Ga₂Cu₇Ca₃ (C2/m, monoclinic), V_{Cu}× (7-fold site), 36-atom cell by DFT-r2SCAN -> average outward displacement of the defect's nearest neighbors 0.041 Å, largest displacement of a host atom 0.152 Å
MgBa₅ (P4/mmm, tetragonal), (110) slab, 9.2 Å film by HISS -> theoretical bandgap energy 0.00 eV
AlTi₂ (P6₃/mmc, hexagonal), (101̄0) slab, 7.8 Å film by MEAM (force field) -> surface energy σ 1.76 J/m2
wurtzite ZnTe (P63mc), Mo substituting for Zn, 1 in 18 by DFT-r2SCAN (remark: doubtful: a missing or small moment may come from starting with too little spin, or none) -> unit-cell parameter a 4.318 Å, unit-cell edge length c 7.109 Å, ⟨d_NN⟩ (dopant site, 4-fold coordination) 2.656 Å, relative change in volume per atom 0.371 %
Ni₂PtRu (I4̄m2, tetragonal), (100) slab, 7.3 Å film by HISS -> electronic DOS in a window of about ±0.2 eV centered on the Fermi energy 0.715 states/eV per atom
sodium strontium orthoborate (P2₁/c, monoclinic), Pb_{Na}, 1 in 8 by DFT-PBEsol -> total magnetization of the cell 1 Bohr magnetons, largest atomic spin magnetic moment 0.139 Bohr magnetons
ordered AlP₀.₂As₀.₂Sb₀.₆ (Imm2, orthorhombic), (100) slab, 8.4 Å film by DFT-HSE06 -> average distance from each atom to its closest neighbor 2.514 Å, film thickness (nucleus to nucleus) 7.544 Å, shortest nearest-neighbor distance 2.337 Å
Ru₂Ba₃O₇ (I4/mmm, tetragonal), Cl_{O} (site 2 of 3), 14.3% Cl by MS1 -> electronic DOS in a window of about ±0.4 eV centered on the Fermi energy 0.282 states/eV per atom, spin polarization near the Fermi level -61.72 %, total magnetization of the cell 3.032 Bohr magnetons, largest atomic spin magnetic moment 1.422 Bohr magnetons
GdP5 (P21/m), La substituting for Gd, 1 in 6 by DFT-HSE06 -> theoretical maximum gap around the Fermi energy 0.548 eV, theoretical gap between the highest occupied and lowest unoccupied levels 0.548 eV, total magnetization of the cell 35 Bohr magnetons, largest atomic spin magnetic moment 7.074 Bohr magnetons
CdPb₂Te₃ (P3̄m1, trigonal), (101̄0) slab, 11.6 Å film by DFT-HSE06 -> surface energy σ 0.28 J/m2
GaAlTi₆C (F4̄3m, cubic) by SevenNet-l3i5 (machine-learned potential) -> bulk elastic modulus 119 GPa
ordered Ta₀.₆Nb₀.₄ (I4/mmm, tetragonal), Nb_{Ta}× (next to 8 Nb), 25-atom cell, Nb-rich by DFT-HSE06 (remark: doubtful: it includes the strain energy of another functional's geometry) -> defect formation energy -0.03 eV
MgCaSrAsSb (Cmc2₁, orthorhombic), (100) slab, 9.0 Å film by DFT-r2SCAN -> surface energy σ 0.89 J/m2
Mg₅Sr (P6/mmm, hexagonal), Ba_{Sr}, 1 in 12 by DFT-HSE06 -> substitution energy -0.13 eV
ZnPb₃STe₃ (Amm2, orthorhombic) by DFT-PBEsol -> Debye temperature from elastic wave velocities 159.9 K
Nb2CoAl3, (10-10) film, about 13 Å thick (on the ordered crystal's own axes), with Ti for the outermost Al by DFT-PBEsol -> work function Φ 3.80 eV